crystal & space group & case & expt. & method & result \\
\hline
Mo6TlTe8 & R-3 & - & - & vdW-DF-cx & calculated VBM–CBM gap 0.0 eV \\
Ba2HgFeS4 & P4/mmm & +1% (110) biaxial strain & - & HSEsol & calculated VBM–CBM gap 0.0 eV \\
wurtzite H4NF & - & - & refractive index = 1.315 (solid, at 589 nm) & PBE & wavenumber of the lowest-lying optical phonon at the Brillouin zone centre (negative if imaginary) 61.74 cm-1; relative permittivity ε_r (electronic contribution, averaged over directions) 1.779; n_∞ (orientational average) 1.334; birefringence Δn (n_e − n_o) 0.001 \\
Ni3Sn2Bi2 & Cm & pressure: 9 GPa & - & SevenNet-0 (machine-learned potential) & mean atomic volume 18 Å³ per atom \\